DFT results

rev-vdW-DF2 predicts that the reaction IrCl(CO)2* → IrCl(CO)* + CO* on Al/Ir-terminated IrAl(110) (remark: this method missed its lab check; the barrier may be too low, as DFT didn't follow the whole path) has an activation barrier from the adsorbed reactant of 0.12 eV. r²SCAN+rVV10//rev-vdW-DF2 predicts that CH4* dissociation to CH3* + H* over the hexagonal MoSi2(10-11) surface with Si termination (remark: the same calculation in rev-vdW-DF2 missed its lab check) has an activation barrier from the adsorbed reactant of 1.47 eV and an energy of the transition state relative to the gas-phase reactant of 1.31 eV. r²SCAN+rVV10//rev-vdW-DF2 predicts that the reaction TaCp2* → Ta(cyclo[CCHCHCHCH])(Cp)* + H* on Si-terminated TaSi2(10-12) (remark: the same calculation in rev-vdW-DF2 missed its lab check; the surface itself rearranges) has an activation barrier from the adsorbed reactant of 0.45 eV. rev-vdW-DF2 predicts that the decomposition SiCH3* → CH3* + Si* over Ni-terminated δ-Ni2Si(100), indexed with b < a < c (remark: this method missed its lab check; the surface itself rearranges) has an activation barrier from the adsorbed reactant of 0.92 eV. optB88-vdW//rev-vdW-DF2 gives the reaction SiH2Cl2* → SiHCl2* + H* on Ni/Si-terminated NiSi(111) (remark: the same calculation in rev-vdW-DF2 missed its lab check) an activation barrier from the adsorbed reactant of 0.27 eV and an energy of the transition state relative to the gas-phase reactant of -0.22 eV. optB88-vdW//rev-vdW-DF2 gives the reaction Ru(Me-amd)2* → Ru(Me-amd)* + Me-amd* on Ru(10-15) (Me-amd: N,N'-dimethylacetamidinate) (remark: the same calculation in rev-vdW-DF2 missed its lab check; the barrier may be too low, as DFT didn't follow the whole path; the barrier may be far too high, as the path may not begin at the reactant's lowest pose) an activation barrier from the adsorbed reactant of 0.18 eV. optB88-vdW//rev-vdW-DF2 predicts that the reaction CH3CO* → CH3C* + O* on Rh(111) precovered with 6.0 CH3C per nm² (1.01 nm² cell) (remark: the same calculation in rev-vdW-DF2 missed its lab check on clean surfaces' barriers) has an activation barrier from the adsorbed reactant of 1.77 eV, a reverse activation barrier from the separately adsorbed products of 1.66 eV and an energy of the transition state less that on the clean surface, both relative to the gas of 0.62 eV. RPBE//rev-vdW-DF2 gives *CH3NH → *CH2NH + *H over Mo(110) an activation barrier from the adsorbed reactant of 0.74 eV.